Calculated properties

TaNb<sub>2</sub>N<sub>3</sub> (P-6m2) (biaxial ε<sub>∥</sub> = -1.5%, (0001) plane) was studied in PBEsol, where its D(E) averaged from about 0.2 eV below to about 0.2 eV above E<sub>F</sub> equals 0.093 states/eV per atom, its energy difference ΔE with respect to the unstrained lattice equals 12.46 meV per atom and its ⟨σ<sub>∥</sub>⟩ (tension positive) equals -12.53 GPa.

Within r²SCAN+D3(BJ), TaWS<sub>2</sub>Te<sub>2</sub> (Cm) (uniaxial strain ε = +3% along [010]) is found to have a D(E) averaged from about 0.2 eV below to about 0.2 eV above E<sub>F</sub> of 0.527 states/eV per atom, an energy difference ΔE with respect to the unstrained lattice of 9.213 meV per atom and an applied uniaxial stress (σ > 0 for tension) of 4.465 GPa.

Within LDA (VWN), SrTaSn<sub>2</sub>Si<sub>2</sub> (Amm2) is found to have a D(E) averaged from about 0.2 eV below to about 0.2 eV above E<sub>F</sub> of 0.535 states/eV per atom.

TiNbN<sub>2</sub> (P4/mmm) was studied in rev-vdW-DF2, where its D(E) averaged from about 0.2 eV below to about 0.2 eV above E<sub>F</sub> equals 0.460 states/eV per atom and its mean Fermi velocity ⟨v<sub>F</sub>⟩ equals 7.911 10⁵ m/s.

SnSi3 (C2) was studied in r²SCAN+rVV10, where its D(E) averaged from about 0.2 eV below to about 0.2 eV above E<sub>F</sub> equals 0.125 states/eV per atom.

CoTi (Pm-3m) was studied in AM05 (remark: not the ground state), where its D(E) averaged from about 0.2 eV below to about 0.2 eV above E<sub>F</sub> equals 1.295 states/eV per atom, its near-E<sub>F</sub> spin polarization equals -2.50 % and its highest spin magnetic moment among all atomic sites equals 0.358 μ_B.

ordered Zr<sub>0.5</sub>Ti<sub>0.5</sub>Si<sub>2</sub> (F222) was studied in LDA, where its D(E) averaged from about 0.2 eV below to about 0.2 eV above E<sub>F</sub> equals 0.350 states/eV per atom.

ordered ZrS<sub>0.5</sub>Se<sub>1.5</sub> (P3m1) was studied in GFN1-xTB (tight binding) (remark: doubtful: it relaxed to a cell whose proportions differ from the given one's by over 8%), where its D(E) averaged from about 0.2 eV below to about 0.2 eV above E<sub>F</sub> equals 0.303 states/eV per atom, its polycrystalline shear modulus in the Voigt-Reuss-Hill approximation equals 15.16 GPa, its Young's modulus E in the Hill approximation equals 41.15 GPa, its second-order elastic constant C<sub>11</sub> equals 104.6 GPa, its second-order elastic constant C<sub>12</sub> equals 46.58 GPa and its second-order elastic constant C<sub>13</sub> equals 20.44 GPa.

Within LDA, CoNiGeSi (Pmn2<sub>1</sub>) (uniaxial strain ε = +2.4% along [010]) is found to have a D(E) averaged from about 0.2 eV below to about 0.2 eV above E<sub>F</sub> of 0.370 states/eV per atom, an energy difference ΔE with respect to the unstrained lattice of 2.298 meV per atom and an applied uniaxial stress (σ > 0 for tension) of 2.648 GPa.

Ag<sub>4</sub>CuAl<sub>5</sub> (P-6m2) was studied in PBE, where its D(E) averaged from about 0.2 eV below to about 0.2 eV above E<sub>F</sub> equals 0.259 states/eV per atom.

TiTa<sub>2</sub>NbC<sub>4</sub> (P2/m) (uniaxial strain ε = -1.6% along [010]) was studied in PBE, where its D(E) averaged from about 0.2 eV below to about 0.2 eV above E<sub>F</sub> equals 0.317 states/eV per atom, its energy difference ΔE with respect to the unstrained lattice equals 4.711 meV per atom and its applied uniaxial stress (σ > 0 for tension) equals -8.420 GPa.

ordered Ta<sub>0.5</sub>Nb<sub>0.5</sub>Si (R-3m) was studied in r2SCAN, where its D(E) averaged from about 0.2 eV below to about 0.2 eV above E<sub>F</sub> equals 0.574 states/eV per atom and its mean Fermi velocity ⟨v<sub>F</sub>⟩ equals 5.261 10⁵ m/s.

Within r2SCAN, Pb5GeSi2 (Cm) is found to have a D(E) averaged from about 0.2 eV below to about 0.2 eV above E<sub>F</sub> of 0.163 states/eV per atom.

CoPd3 (Pm-3m) (at 4 GPa) was studied in WC, where its D(E) averaged from about 0.2 eV below to about 0.2 eV above E<sub>F</sub> equals 1.506 states/eV per atom, its mean Fermi velocity ⟨v<sub>F</sub>⟩ equals 2.619 10⁵ m/s, its near-E<sub>F</sub> spin polarization equals -62.80 % and its highest spin magnetic moment among all atomic sites equals 2.008 μ_B. When CoPd3 (phase not stated) at ambient pressure is measured, the ordered moment is 2 μB (for Co, neutron diffraction).

Within PBEsol, Ag<sub>2</sub>InSn (P4/mmm) (ε<sub>biax</sub> = +3% in the (001) plane, all other strains zero) is found to have a D(E) averaged from about 0.2 eV below to about 0.2 eV above E<sub>F</sub> of 0.362 states/eV per atom, a mean Fermi velocity ⟨v<sub>F</sub>⟩ of 10.87 10⁵ m/s and a ⟨σ<sub>∥</sub>⟩ (tension positive) of 3.905 GPa.

An ultrathin sheet of WMoReS<sub>6</sub> was studied in MS2, where its D(E) averaged from about 0.2 eV below to about 0.2 eV above E<sub>F</sub> equals 0.436 states/eV per atom.

AgLiTa<sub>2</sub>S<sub>6</sub> (Cmmm) (under 6 GPa pressure) was studied in PBEsol, where its D(E) averaged from about 0.2 eV below to about 0.2 eV above E<sub>F</sub> equals 0.191 states/eV per atom.

rhombohedral elemental bismuth (R-3m) (uniaxial strain ε = +3% along [1-100]) was studied in AM05 (remark: doubtful: the cells may differ in a second way, such as a distortion that only some of them made, so their differences needn't come from the stated change), where its D(E) averaged from about 0.2 eV below to about 0.2 eV above E<sub>F</sub> equals 0.076 states/eV per atom, its energy difference ΔE with respect to the unstrained lattice equals 1.288 meV per atom and its applied uniaxial stress (σ > 0 for tension) equals -0.548 GPa.

TaW4C5 (P-6m2) was studied in LAK, where its D(E) averaged from about 0.2 eV below to about 0.2 eV above E<sub>F</sub> equals 0.237 states/eV per atom.

Within PBEsol, VFePd<sub>3</sub>Ni<sub>3</sub> (P-4m2) (remark: doubtful) is found to have a D(E) averaged from about 0.2 eV below to about 0.2 eV above E<sub>F</sub> of 0.751 states/eV per atom and a near-E<sub>F</sub> spin polarization of -11.81 %.

Within PBEsol, Co3Au (Pm-3m) (+1.5% uniaxial strain along [111]) is found to have a D(E) averaged from about 0.2 eV below to about 0.2 eV above E<sub>F</sub> of 1.062 states/eV per atom, a mean Fermi velocity ⟨v<sub>F</sub>⟩ of 3.337 10⁵ m/s, a near-E<sub>F</sub> spin polarization of -74.63 %, a highest spin magnetic moment among all atomic sites of 1.794 μ_B, an energy difference ΔE with respect to the unstrained lattice of 2.912 meV per atom and an applied uniaxial stress (σ > 0 for tension) of 5.072 GPa.

Fe<sub>5</sub>Co<sub>4</sub>Pd (P4/mmm) was studied in PBEsol, where its D(E) averaged from about 0.2 eV below to about 0.2 eV above E<sub>F</sub> equals 0.753 states/eV per atom, its near-E<sub>F</sub> spin polarization equals -64.09 % and its highest spin magnetic moment among all atomic sites equals 2.843 μ_B.

Within PBE, Hf<sub>5</sub>CN<sub>4</sub> (R-3m) (biaxial ε<sub>∥</sub> = +3%, (0001) plane) is found to have a D(E) averaged from about 0.2 eV below to about 0.2 eV above E<sub>F</sub> of 0.306 states/eV per atom and a ⟨σ<sub>∥</sub>⟩ (tension positive) of 13.73 GPa.

Within rev-vdW-DF2, In2S2Se (P-3m1) is found to have a D(E) averaged from about 0.2 eV below to about 0.2 eV above E<sub>F</sub> of 0.440 states/eV per atom.